{"compound": "Tl₅Pd₂F₁₃", "space_group": "Cmmm, no. 65", "method": "DFT (r2SCAN)", "ΔEf [eV per atom]": -1.84}
{"compound": "OsP4", "space_group": "C2/m", "system": "no spin", "method": "DFT (r2SCAN)", "ΔEf [eV per atom]": -0.43}
{"compound": "W₅BP₂", "space_group": "I4/mcm, no. 140", "method": "DFT (r2SCAN)", "ΔEf [eV per atom]": -0.10}
{"compound": "K₄ScCr₂F₁₂", "space_group": "Fdd2, no. 43", "method": "r²SCANh", "ΔEf [eV per atom]": -3.36}
{"compound": "LaHf₄TaO₁₂", "space_group": "Imm2, no. 44", "method": "DFT-PBE", "ΔEf [eV per atom]": -3.32}
{"compound": "Cs₂Ag₂ZrTe₄", "space_group": "C222, no. 21", "method": "hybrid DFT (HSE06)", "ΔEf [eV per atom]": -0.95}
{"compound": "CsAgPtTe₂", "space_group": "P2/m, no. 10", "method": "DFT (r2SCAN)", "ΔEf [eV per atom]": -0.57}
{"compound": "Li₂Hf₃O₇", "space_group": "P1̄, no. 2", "method": "hybrid DFT (HSE06)", "ΔEf [eV per atom]": -3.18}
{"compound": "BaPdIn₂", "space_group": "Cmcm, no. 63", "method": "DFT (r2SCAN)", "ΔEf [eV per atom]": -0.69}
{"compound": "monoclinic K₂ReCl₆", "method": "DFT (r2SCAN)", "ΔEf [eV per atom]": -1.58, "experimental value": "K2ReCl6 (Fm-3m): formation enthalpy = -1333 kJ/mol, or -1.535 eV/atom"}
{"compound": "NaNiO2", "space_group": "Pmmn", "method": "DFT (r2SCAN)", "ΔEf [eV per atom]": -1.40}
{"compound": "TlLuSn₂S₄", "space_group": "R3m, no. 160", "system": "no spin", "method": "r²SCAN+rVV10", "ΔEf [eV per atom]": -1.04}
{"compound": "FeNiPdPt", "space_group": "P4₂/mmc, no. 131", "method": "DFT (r2SCAN)", "ΔEf [eV per atom]": -0.22}
{"compound": "CsYCuSe3", "space_group": "Cmcm", "method": "r²SCAN+rVV10", "ΔEf [eV per atom]": -1.40}
{"compound": "YTa₃Os₂B₄", "space_group": "Pmmm, no. 47", "method": "DFT-PBE", "ΔEf [eV per atom]": -0.56}
{"compound": "Na₂CoS₂", "space_group": "Ibam, no. 72", "method": "r²SCAN+rVV10", "ΔEf [eV per atom]": -0.97}
{"compound": "TcSb", "space_group": "Pnma", "method": "DFT (r2SCAN)", "ΔEf [eV per atom]": 0.07}
{"compound": "K3ThF7", "space_group": "P4/mbm", "method": "DFT (r2SCAN)", "ΔEf [eV per atom]": -3.53}
{"compound": "rock-salt MnTe", "space_group": "Fm3̄m, no. 225", "method": "r²SCAN+rVV10", "ΔEf [eV per atom]": -0.51, "experimental value": "MnTe (P63/mmc): formation enthalpy = -0.577 eV/atom (298 K, calorimetry)"}
{"compound": "MnFe2HfO6", "space_group": "R3", "method": "r²SCAN+U", "ΔEf [eV per atom]": -2.38}
{"compound": "RbCuSe", "space_group": "P6₃/mmc, no. 194", "method": "hybrid DFT (HSE06)", "ΔEf [eV per atom]": -0.81}
{"compound": "ZrGeTe", "space_group": "P4/nmm, no. 129", "method": "DFT-PBEsol", "ΔEf [eV per atom]": -0.88}
{"compound": "Th₂Ta₃O₁₁", "space_group": "Cm, no. 8", "method": "DFT (r2SCAN)", "ΔEf [eV per atom]": -3.37}
{"compound": "Tl₂NiMnCl₆", "space_group": "P4/mmm, no. 123", "method": "r²SCAN+U+rVV10", "ΔEf [eV per atom]": -1.27}